Simulation summary

With RPBE on rescaled r2SCAN geometries, we obtain for a free-standing (100) slab, 1.1 nm thick, of Mo (Im-3m) (7-atomic-layer slab, ordered H adsorption on the top side at a coverage of 10.1 × 10¹⁴ atoms/cm², conduction along [001] at 300 K) (remark: not checked against measurements; for the clean film: functionals differ widely on its moments) a ballistic conductance ratio G/G$_{clean}$ (same crystallographic direction) of 0.882.
Calculations on a free-standing (111) slab, 0.62 nm thick, of nickel silicide (NiSi$_2$) (Fm-3m) (atomic layers: 6, termination: Si on Ni (both surfaces), as-cut outer layer spacing: 0.78 Å, adsorbate: Cl (ordered, top surface), coverage: 8 atoms/nm², temperature: 300 K, current direction: [1-21]) with r2SCAN (remark: not checked against measurements; for the clean film: a slightly lower magnetic state may exist) yield a ballistic conductance ratio G/G$_{clean}$ (same crystallographic direction) of 1.12.
Calculations on a free-standing (100) slab, 0.72 nm thick, of intermetallic NiAl (Pm-3m) (5 atomic layers, Al-terminated on both sides, ordered H adlayer of 6.1 atoms/nm² on the top surface, T = 300 K, transport along [011]) with r2SCAN (remark: not checked against measurements; for the clean film: a slightly lower magnetic state may exist) yield a ballistic conductance ratio G/G$_{clean}$ (same crystallographic direction) of 0.661.
With PBEsol on rescaled r2SCAN geometries, we obtain for a free-standing (110) slab, 2.95 nm thick, of intermetallic RuAl (Pm-3m) (14-atomic-layer slab, ordered H adsorption on the top side at a coverage of 7.9 × 10¹⁴ atoms/cm², conduction along [1-10] at 300 K) (remark: not checked against measurements; a slightly lower magnetic state may exist; for the clean film: functionals differ widely on its moments) a ballistic conductance ratio G/G$_{clean}$ (same crystallographic direction) of 0.916.
Calculations on a free-standing (001) slab, 1.18 nm thick, of niobium arsenide (NbAs) (I4$_1$md) (asymmetric slab of 8 atomic layers, ordered Cl adlayer (8.3 atoms/nm²) on the Nb-terminated top surface, 300 K, transport along the lower-conductivity in-plane <100> direction) with r2SCAN (remark: not checked against measurements; for the clean film: magnetic here, unlike the bulk, perhaps spuriously) yield a ballistic conductance ratio G/G$_{clean}$ (same crystallographic direction) of 0.880.
With r2SCAN, we obtain for a free-standing (0001) slab, 0.72 nm thick, of tantalum nitride (TaN) (P-6m2) (5 atomic layers, Ta-terminated on both sides, ordered O adlayer of 6.7 atoms/nm² on the top surface, T = 300 K, transport along [11-20]) (remark: not checked against measurements; a slightly lower magnetic state may exist; for the clean film: magnetic here, unlike the bulk, perhaps spuriously; for the clean film: functionals differ widely on its moments; for the clean film: not relaxed again in its lowest spin state; for the clean film: another spin state competes) a ballistic conductance ratio G/G$_{clean}$ (same crystallographic direction) of 1.26.
Calculations on a free-standing (001) slab, 0.78 nm thick, of molybdenum silicide (MoSi$_2$) (I4/mmm) (atomic layers: 6, termination: Si on Mo (both surfaces), as-cut outer layer spacing: 1.29 Å, adsorbate: F (ordered, top surface), coverage: 9.7 atoms/nm², temperature: 300 K, current direction: [010]) with PBEsol on rescaled r2SCAN geometries (remark: not checked against measurements; for the clean film: very sensitive to the Fermi level) yield a ballistic conductance ratio G/G$_{clean}$ (same crystallographic direction) of 1.43.